Simulation summary

Crystal & Space group & Case & Functional & Remark & Average of the two in-plane principal stresses (tension taken as positive) [GPa] \\
\hline
Ti2TaNbRu4 & P4/mmm & +1.6% biaxial strain in the (001) plane & GGA-PBEsol & - & 3.982 \\
Ge5N8Si & Pm, No. 6 & (001) plane strained biaxially by +1.5% & LDA & - & 5.468 \\
R8 germanium & - & under biaxial strain of -2.25% in the (11-20) plane, other dimensions fixed & Tersoff (force field) & doubtful & -2.183 \\
Ge5Si3Sn2 & I-4m2, No. 119 & under biaxial strain of +2.4% in the (001) plane, other dimensions fixed & GGA-PBEsol & - & 3.323 \\
Ti4NiP & P4/mcc & +1.5% biaxial strain in the (100) plane, other dimensions held & GGA-PBEsol & doubtful & 4.768 \\
β-quartz silicon(IV) oxide & - & (0001) plane strained biaxially by +3% & GGA-PBE & - & 4.333 \\
Cu3Ni & R-3m, No. 166 & (0001) plane strained biaxially by +0.5% & GGA-PBE & doubtful & 1.522 \\
alpha-trisilicon tetranitride & P31c, No. 159 & (0001) plane strained biaxially by +1.5% & GGA-PBE & - & 6.887 \\
potassium metastannate (K2SnO3) & Pnma, No. 62 & (100) plane strained biaxially by +3% & GGA-PBEsol & - & 2.572 \\
Hg2Sb2Te5 & P-3m1, No. 164 & (0001) plane strained biaxially by -2% & PBE+D3(BJ) & - & -1.096 \\
phenacite-type trigermanium tetranitride & - & (0001) plane strained biaxially by +1% & GGA-PBEsol & - & 4.022 \\
NdPd2Si2 & I4/mmm & +2.4% biaxial strain in the (001) plane, other dimensions held & GGA-PBEsol & - & 5.871 \\
BiSbTe2 & P3m1, No. 156 & (0001) plane strained biaxially by -3.6% & PBE+D3(BJ) & - & -2.660 \\
Ba2S6TiV & P-3m1, No. 164 & under biaxial strain of +2.25% in the (0001) plane, other dimensions fixed & GGA-PBEsol & - & 2.514 \\
BiCuInZr & P4/nmm, No. 129 & (001) plane strained biaxially by +2% & GGA-PBE & doubtful & 2.416 \\
Ge4SiSn & Imm2, No. 44 & (001) plane strained biaxially by +2% & GGA-PBEsol & - & 2.095 \\
Ba2CaO12SrTi4 & I4/mmm, No. 139 & (110) plane strained biaxially by -2% & LDA & - & -8.687 \\
Ir2Si2Zn & P-3m1, No. 164 & (0001) plane strained biaxially by +0.5% & GGA-PBE & doubtful & 0.366 \\
HfN5Nb2Ta2 & I4mm, No. 107 & (001) plane strained biaxially by +1.6% & GGA-PBEsol & - & 11.73 \\
AuPdSn8 & C222, No. 21 & (100) plane strained biaxially by +1.5% & r²SCAN & - & 1.287 \\
AlGa3InSb5 & Imm2, No. 44 & under biaxial strain of +2.4% in the (001) plane, other dimensions fixed & GGA-PBE & - & 2.103 \\
cubic GeTe & Fm-3m & -3% biaxial strain in the (001) plane & GGA-PBE & - & -5.115 \\
IrSn4 & Ccce, No. 68 & (001) plane strained biaxially by -1.5% & GGA-PBEsol & - & -2.636 \\
Hf8O13 & R-3, No. 148 & (10-10) plane strained biaxially by +1.6% & GGA-PBE & - & 3.534 \\
Mn3CuZn4 & Im-3m & -1% biaxial strain in the (111) plane & GGA-PBE & doubtful & -2.707 \\
Hg2SeTe4Zn3 & Imm2, No. 44 & (001) plane strained biaxially by +3% & LDA & - & 1.571 \\
zinc-blende ZnSe & F-43m & -1% biaxial strain in the (001) plane & GGA-PBE & doubtful & -0.740 \\
Cs6AuCuO2 & P-6m2 & -0.5% biaxial strain in the (0001) plane & GGA-PBEsol & doubtful & -0.114 \\
Al2CuRh & P4mm, No. 99 & (001) plane strained biaxially by -2% & GGA-PBE & doubtful & -4.106 \\
Ag2InSn & P3m1, No. 156 & (0001) plane strained biaxially by -1.6% & GGA-PBEsol & - & -2.289 \\
C14GeSi & Imm2, No. 44 & under biaxial strain of +1.5% in the (100) plane, other dimensions fixed & GGA-PBE & - & 11.77 \\
AlGaSb2 & Cm, No. 8 & under biaxial strain of +2.4% in the (001) plane, other dimensions fixed & LDA & - & 2.813 \\